Simulation summary

VWIrAu (Pmmm, #47); MS0; formation energy per atom: -0.17 eV atom⁻¹
Ga₂Al₃P₃Sb₂ (R3m, #160); r²SCAN; formation energy per atom: -0.42 eV atom⁻¹
CaSe₃ (Cmcm, #63); HSE06; formation energy per atom: -0.92 eV atom⁻¹
Cd4Zn4S7Se (P3m1); r²SCAN; formation energy per atom: -0.86 eV atom⁻¹
Ca₂IrInN (P4/mmm, #123); PBEsol; formation energy per atom: -0.60 eV atom⁻¹
Hg₅S₃SeTe (R3m, #160); PET-OMat-S (machine-learned potential); formation energy per atom: -0.12 eV atom⁻¹
Hf2GaSb3 (P-4m2); SCAN (remark: doubtful: it includes the strain energy of another functional's geometry); formation energy per atom: -0.48 eV atom⁻¹
TaNbNi (Ima2, #46); r²SCAN; formation energy per atom: -0.21 eV atom⁻¹